Simulation summary

Within r2SCAN meta-GGA, CuZn2MnS4 (I-42m) is found to have a Vzz at the Cu nucleus of 2.05 ×10²¹ V/m², a ηQ(Cu) of 0.00, a modulus of the copper nuclear quadrupole coupling e²Qq/h of 10.9 MHz, a highest zero-field quadrupole resonance frequency of the Cu nuclei of 5.44 MHz, a Vzz at the Zn nucleus of -0.46 ×10²¹ V/m² and a ηQ(Zn) of 0.00.

Within r2SCAN meta-GGA, Hf2Si (#140) is found to have a Vzz at the Hf nucleus of -5.85 ×10²¹ V/m², a ηQ(Hf) of 0.44, a modulus of the hafnium nuclear quadrupole coupling e²Qq/h of 477 MHz, a highest zero-field quadrupole resonance frequency of the Hf nuclei of 100 MHz, a Vzz at the Si nucleus of 4.33 ×10²¹ V/m² and a ηQ(Si) of 0.00.

MnRb2SiTe4 (#121) was studied in r²SCAN+rVV10, where its Vzz at the Rb nucleus equals 5.70 ×10²¹ V/m², its ηQ(Rb) equals 0.32, its modulus of the rubidium nuclear quadrupole coupling e²Qq/h equals 18.4 MHz, its highest zero-field quadrupole resonance frequency of the Rb nuclei equals 9.36 MHz, its Vzz at the Mn nucleus equals -2.29 ×10²¹ V/m² and its ηQ(Mn) equals 0.00.

La2MgRh3P4 (P-4m2) was studied in r2SCAN meta-GGA, where its Vzz at the La nucleus equals 1.55 ×10²¹ V/m², its ηQ(La) equals 0.77, its modulus of the lanthanum nuclear quadrupole coupling e²Qq/h equals 7.73 MHz, its highest zero-field quadrupole resonance frequency of the La nuclei equals 1.55 MHz, its Vzz at the Mg nucleus equals 0.15 ×10²¹ V/m² and its ηQ(Mg) equals 0.00.

CaCo2Si (#166) was studied in r2SCAN meta-GGA, where its Vzz at the Ca nucleus equals -4.76 ×10²¹ V/m², its ηQ(Ca) equals 0.00, its modulus of the calcium nuclear quadrupole coupling e²Qq/h equals 4.70 MHz, its highest zero-field quadrupole resonance frequency of the Ca nuclei equals 1.01 MHz, its Vzz at the Co nucleus equals 4.37 ×10²¹ V/m² and its ηQ(Co) equals 0.00.

Mg3SnSe4 (I-42m) was studied in r²SCAN+rVV10, where its Vzz at the Sn nucleus equals 0.22 ×10²¹ V/m², its ηQ(Sn) equals 0.00, its Vzz at the Se nucleus equals 3.16 ×10²¹ V/m² and its ηQ(Se) equals 0.92.

Within r2SCAN meta-GGA, CuZn2Zr (#63) is found to have a Vzz at the Zr nucleus of 1.62 ×10²¹ V/m², a ηQ(Zr) of 0.28, a modulus of the zirconium nuclear quadrupole coupling e²Qq/h of 6.88 MHz, a highest zero-field quadrupole resonance frequency of the Zr nuclei of 2.03 MHz, a Vzz at the Cu nucleus of 0.89 ×10²¹ V/m² and a ηQ(Cu) of 0.94.

ScZrPt6 (P4/mmm) was studied in r2SCAN meta-GGA, where its Vzz at the Sc nucleus equals 0.17 ×10²¹ V/m², its ηQ(Sc) equals 0.00, its modulus of the scandium nuclear quadrupole coupling e²Qq/h equals 0.881 MHz, its highest zero-field quadrupole resonance frequency of the Sc nuclei equals 0.189 MHz, its Vzz at the Zr nucleus equals -0.31 ×10²¹ V/m² and its ηQ(Zr) equals 0.00.

Br9Mo2Rb3 (#194) was studied in r²SCAN+U+rVV10, where its Vzz at the Mo nucleus equals -0.132 ×10²¹ V/m², its ηQ(Mo) equals 0.26, its modulus of the molybdenum nuclear quadrupole coupling e²Qq/h equals 0.070 MHz and its highest zero-field quadrupole resonance frequency of the Mo nuclei equals 0.021 MHz.

Within r2SCAN meta-GGA, VWIr6 (P-6m2) is found to have a Vzz at the V nucleus of -1.61 ×10²¹ V/m², a ηQ(V) of 0.00, a modulus of the vanadium nuclear quadrupole coupling e²Qq/h of 2.02 MHz, a highest zero-field quadrupole resonance frequency of the V nuclei of 0.433 MHz, a Vzz at the W nucleus of -6.98 ×10²¹ V/m² and a ηQ(W) of 0.00.

Within r2SCAN meta-GGA, Au6Cu2Zn (#136) is found to have a Vzz at the Cu nucleus of -0.79 ×10²¹ V/m², a ηQ(Cu) of 0.19, a modulus of the copper nuclear quadrupole coupling e²Qq/h of 4.22 MHz, a highest zero-field quadrupole resonance frequency of the Cu nuclei of 2.12 MHz, a Vzz at the Zn nucleus of 1.83 ×10²¹ V/m² and a ηQ(Zn) of 0.58.

Within r²SCAN+rVV10, LaAgP2Se6 (P-31c) is found to have a Vzz at the P nucleus of -0.167 ×10²¹ V/m², a ηQ(P) of 0.00, a Vzz at the Se nucleus of 44.7 ×10²¹ V/m² and a ηQ(Se) of 0.18.

Mg2Pd3Sb3Ta (#9) was studied in r2SCAN meta-GGA, where its Vzz at the Ta nucleus equals -3.04 ×10²¹ V/m², its ηQ(Ta) equals 0.19, its modulus of the tantalum nuclear quadrupole coupling e²Qq/h equals 233 MHz and its highest zero-field quadrupole resonance frequency of the Ta nuclei equals 49.8 MHz.

Within r2SCAN meta-GGA, Ca8Ga2Mg (#71) is found to have a Vzz at the Mg nucleus of -1.13 ×10²¹ V/m², a ηQ(Mg) of 0.74, a modulus of the magnesium nuclear quadrupole coupling e²Qq/h of 5.44 MHz, a highest zero-field quadrupole resonance frequency of the Mg nuclei of 1.50 MHz, a Vzz at the Ga nucleus of -5.28 ×10²¹ V/m² and a ηQ(Ga) of 0.27.

Ga2PdY2 (#12) was studied in r2SCAN meta-GGA, where its Vzz at the Pd nucleus equals 6.39 ×10²¹ V/m², its ηQ(Pd) equals 0.43, its modulus of the palladium nuclear quadrupole coupling e²Qq/h equals 102 MHz and its highest zero-field quadrupole resonance frequency of the Pd nuclei equals 29.6 MHz.

AgBiZnO4 (Imma) was studied in r2SCAN meta-GGA, where its Vzz at the Ag nucleus equals 2.16 ×10²¹ V/m², its ηQ(Ag) equals 0.83, its Vzz at the Bi nucleus equals -32.0 ×10²¹ V/m², its ηQ(Bi) equals 0.90, its modulus of the bismuth nuclear quadrupole coupling e²Qq/h equals 326 MHz and its highest zero-field quadrupole resonance frequency of the Bi nuclei equals 50.6 MHz.